{"formula": "BSe", "sg": "R-3m", "case": "pressurized to 1 GPa", "xc": "HSE06+D3", "change in volume [%]": -3.768}
{"formula": "In6Al2Sb3As5", "sg": "R3m", "case": "pressurized to 2 GPa", "xc": "DFT-r2SCAN", "change in volume [%]": -3.345}
{"formula": "MgSn5O6", "sg": "P4mm", "case": "pressurized to 4.5 GPa", "xc": "rev-vdW-DF2", "change in volume [%]": -11.70}
{"formula": "Hf3In2", "sg": "R-3m", "case": "pressurized to 2 GPa", "xc": "DFT-r2SCAN", "change in volume [%]": -1.707}
{"formula": "RbSbV2O6", "sg": "I-42m", "case": "pressurized to 3 GPa", "xc": "DFT-r2SCAN", "change in volume [%]": -1.512}
{"formula": "InGa2TeSe2", "sg": "P3m1", "case": "pressurized to 0.5 GPa", "xc": "HSE06+D3", "change in volume [%]": -2.743}
{"formula": "Nb3Si2", "sg": "P4/mbm", "case": "pressurized to 5 GPa", "xc": "DFT-r2SCAN", "change in volume [%]": -2.321}
{"formula": "CuRh5Al9", "sg": "R3", "case": "pressurized to 6 GPa", "xc": "DFT-r2SCAN", "change in volume [%]": -3.607}
{"formula": "hexagonal close-packed Ar", "case": "pressurized to 2 GPa", "xc": "HSE06+D3", "change in volume [%]": -27.24}
{"formula": "CoCuO4", "sg": "I41md", "case": "at 16 GPa", "xc": "DFT-PBEsol", "change in volume [%]": -6.419}
{"formula": "In3Ga5As8", "sg": "R3m", "case": "at 4 GPa", "xc": "DFT-r2SCAN", "change in volume [%]": -5.293}
{"formula": "In2GaTe2S", "sg": "P4mm", "case": "pressurized to 1 GPa", "xc": "r2SCAN+D3(BJ)", "change in volume [%]": -3.223}
{"formula": "Cr2MoSe4Te2", "sg": "P3m1", "case": "pressurized to 4.5 GPa", "xc": "r2SCAN+rVV10", "remark": "not the ground state; doubtful", "change in volume [%]": -8.236}
{"formula": "Au4CuBi4", "sg": "I-42m", "case": "pressurized to 6 GPa", "xc": "DFT-r2SCAN", "change in volume [%]": -5.980}
{"formula": "ZrPt6Cu", "sg": "P4/mmm", "case": "pressurized to 16 GPa", "xc": "DFT-r2SCAN", "change in volume [%]": -5.580}
{"formula": "LaAlSiO", "sg": "P63mc", "case": "pressurized to 7.5 GPa", "xc": "DFT-HSE06", "change in volume [%]": -6.705}
{"formula": "Mn3Ge", "sg": "P63/mmc", "case": "pressurized to 8 GPa", "xc": "DFT-PBEsol", "change in volume [%]": -3.476}
{"formula": "LaSH", "sg": "P-6m2", "case": "at 12 GPa", "xc": "DFT-HSE06", "change in volume [%]": -10.76}
{"formula": "Pd6Si", "sg": "P4/mmm", "case": "pressurized to 4 GPa", "xc": "DFT-r2SCAN", "change in volume [%]": -2.101}
{"formula": "In2PSb", "sg": "P-4m2", "case": "pressurized to 1.5 GPa", "xc": "DFT-r2SCAN", "change in volume [%]": -2.405}
{"formula": "Ti5WCo4", "sg": "P4/mmm", "case": "pressurized to 5 GPa", "xc": "DFT-r2SCAN", "change in volume [%]": -2.448}
{"formula": "D8m W5Si3", "case": "pressurized to 3 GPa", "xc": "DFT-r2SCAN", "change in volume [%]": -1.021}
{"formula": "ScFe2Ga4", "sg": "I4/mmm", "case": "pressurized to 8 GPa", "xc": "DFT-PBEsol", "change in volume [%]": -5.370}
{"formula": "Sc3Ag3VTe8", "sg": "R-3m", "case": "pressurized to 3 GPa", "xc": "DFT-PBEsol", "change in volume [%]": -4.912}